DFT results

| crystal | case | functional | result |
|---|---|---|---|
| β-Ga₂O₃ | Ir incorporated on the Ga sublattice, charge +2, spin 1, on the Ga site with 6 O at a mean 2.00 Å, about Cs symmetry, nucleus: Ga with 6 O at 1.91 to 2.11 Å, 3.13 Å from the atom with the most spin, mean of 2 alike | hybrid DFT (HSE06) | quadrupole coupling eQVzz/h of ⁶⁹Ga 14.0 MHz; field-gradient asymmetry η 0.31; net spin on the atom (in its Voronoi cell) -0.002 electrons; net s spin on the atom (in its PAW sphere) -0.001 electrons; net p spin on the atom (in its PAW sphere) -0.001 electrons |
| GaN | Ge–Li complex (Ge_Ga–Li_Ga), charge 0, spin 1/2, about Cs symmetry, nucleus: Ga with 4 N at 1.94 to 1.96 Å, 4.36 Å from the atom with the most spin, mean of 2 alike | r²SCAN on HSE06 geometries | quadrupole coupling eQVzz/h of ⁶⁹Ga 3.01 MHz; net spin on the atom (in its Voronoi cell) 0.001 electrons |